TaMo$_5$Ir$_6$ [Pmm2] was studied in r²SCAN, where its average bond length from Ta to its 12 closest atoms equals 2.788 angstrom.
TaMoRhCo [Fmmm] was studied in GGA-PBEsol, where its average bond length from Ta to its 12 closest atoms equals 2.715 angstrom.
Within r²SCAN, Mg$_5$Zr$_3$Ta [Imm2] is found to have an average bond length from Ta to its 12 closest atoms of 3.111 angstrom.
Within r²SCAN, ordered TiTa$_{0.5}$Nb$_{0.5}$Co$_2$Al$_2$ [Cm] is found to have an average bond length from Ta to its 12 closest atoms of 2.784 angstrom and an average bond length from Nb to its 12 closest atoms of 2.785 angstrom.
Within r²SCAN, Ta$_2$MoIr$_3$ [Pmc2$_1$] is found to have an average bond length from Ta to its 12 closest atoms of 2.810 angstrom.